tetragonal YMn2B2 (No. 139) was studied in DFT-r2SCAN, where its magnetic moment equals 0.81 μB/atom.